compound	space group	system	method	remark	result
Zr6C5O	C2/m	neutral zirconium vacancy (VZr) (site 1 of 2), 36 atoms per supercell	r2SCAN+SOC	-	DOS within ~0.4 eV of EF 0.182 states/eV per atom
SnBiSe3 (010) surface	P2_1/m	6.0 Å thin film	DFT (PBEsol)	-	computed energy band gap 0.00 eV
δ-LiAlO2 (110) surface	-	5.5 Å thin film	PBEsol+D3(BJ)	doubtful: it includes the strain energy of another functional's geometry	surface formation energy 2.82 J m⁻²
tetragonal Cu2CdGeSe4	-	substitutional ruthenium impurity at the cadmium site (RuCd), 1 of 4 replaced	r2SCAN+SOC	-	substitution energy E_sub 2.42 eV
SrPt2ZnGe (100) surface	I-4m2	6.5 Å thin film	HISS	-	electron work function 3.92 eV
Ti2VSn2S10	C2/m	2D form, layer count 1	DFT (r2SCAN)	-	largest single-site spin moment (m_max) 1.044 Bohr magnetons
Y5Si3	P63/mcm	Ga substituting for Si, 1 in 12	r2SCAN+SOC	doubtful: it includes the strain energy of another functional's geometry	substitution energy E_sub 0.48 eV
Mg2Y3 (110) surface	P4/mmm	10.4 Å thin film	PET-MAD-S 1.6 (machine-learned potential)	-	surface formation energy 0.98 J m⁻²
Hf2Mo3Cr	R-3m	neutral molybdenum vacancy (VMo), 24 atoms per supercell	hybrid DFT (HSE06)	-	DOS within ~0.4 eV of EF 0.630 states/eV per atom
Ca4Mg (110) surface	I4/m	20.3 Å thin film	hybrid DFT (HSE06)	-	electron work function 2.93 eV
TiTaAl	P6_3/mmc	-	SCAN+rVV10	-	DOS within ~0.2 eV of EF 0.384 states/eV per atom
Y2Ni3 (110) surface	Cmce	8.8 Å thin film	HSE12s	-	DOS within ~0.2 eV of EF 0.587 states/eV per atom
Tl2InN3O6	C2	-	DFT (PBEsol)	doubtful: the cell and its end members may not have kept one structure	formation energy referenced to the P3121 phases of TlNO2 and InNO2 0.289 meV atom⁻¹
AuAg2Sn2	I4mm	-	vdW-DF3-opt2	-	DOS within ~0.4 eV of EF 0.366 states/eV per atom
Mn3WO6	R3	-	PBEsol+DMFT	-	largest paramagnetic-state d-shell local moment at long times 4.822 Bohr magnetons; largest equal-time local magnetic moment of any d shell 4.840 Bohr magnetons
Sc4BiAsSe2	P2/m	neutral scandium vacancy (VSc) (next to 1 As, 2 Bi and 3 Se), 32 atoms per supercell	DFT (r2SCAN)	-	average outward breathing displacement of the defect's nearest neighbours -0.043 Å; greatest distance moved by any host atom 0.195 Å